{"compound": "amorphous Al2O3 surface bearing 7.2 OH groups per nm²", "system": "reaction [C4H7O2]* + MoO2Cl2 → Cl* + [C4H7O2]MoO2Cl* at a full inhibitor layer of butanoic acid (bound by nPrCOOH + OH* → C4H7O2* + H2O; 4.5 per nm²), surface cell area 1.11 nm², p = 10 Pa", "method": "transition-state theory on HSE06-D3(BJ)//r2SCAN+rVV10", "remark": "not checked against measurements; an unconfirmed saddle; in the adsorbed product the ligand only bridges to the surface; one patch of a glass that a learned potential made; the product can fall back, so it assumes a further step that takes 1 s; the slab has a lower form; with estimated vibrations", "log10 of the net rate per site in s⁻¹, ignoring competing reactions (250 °C)": -18.5, "log10 of the net rate per site in s⁻¹, ignoring competing reactions (400 °C)": -17.4, "log10 of the net rate per site in s⁻¹, ignoring competing reactions (550 °C)": -16.6}
{"compound": "TaNi2Te2", "space_group": "Pnma, No. 62", "system": "crystal structure from r2SCAN, cell edges b, a, c in order of increasing length", "method": "HSE06", "remark": "without dispersion, so weakly bound layers or chains may lie too far apart", "ballistic conductance per area (across the (001) plane) [×10¹⁵ S/m²]": 0.0337, "ballistic conductance per area (across the (100) plane) [×10¹⁵ S/m²]": 0.417, "ballistic conductance per area (across the (010) plane) [×10¹⁵ S/m²]": 0.399, "ballistic conductance per area (across the (110) plane) [×10¹⁵ S/m²]": 0.412, "ballistic conductance per area (across the (101) plane) [×10¹⁵ S/m²]": 0.393, "ballistic conductance per area (across the (011) plane) [×10¹⁵ S/m²]": 0.391}
{"compound": "NH2 adsorbate on a substrate-free WS2 monolayer", "system": "intact molecule, surface coverage 0.72 nm^-2", "method": "r2SCAN+rVV10", "shortest nonbonded distance from adsorbate N to surface S [Å]": 2.90, "largest change in N-H bond length on adsorption [Å]": 0.001}
{"compound": "amorphous indium gallium zinc oxide with an atomic ratio of In:Ga:Zn = 1:2:1", "system": "Ga atom (neighbours O at 1.80, 1.85 and 1.86 Å; H at 1.58 Å; nearest metal Zn at 2.98 Å; 1.58 Å from the defect) at an O vacancy holding one H (charge -1; as H on metal; the missing O was bonded to 3 Ga; nearest metals Ga at 1.4 Å, Zn at 2.0 Å, Ga at 2.3 Å, Zn at 3.0 Å and Ga at 3.2 Å)", "method": "LAK ΔSCF on r2SCAN geometries", "remark": "not checked against measurements; a learned potential made the glass; metals trap two of the electrons, and in HSE06 such forms are almost never as stable as charge +1; without the cell's charged background, about 0.2 eV higher per unit of positive charge", "core-level Ga 2p binding-energy shift (relative to its element's mean in the defect-free film) [eV]": -0.22}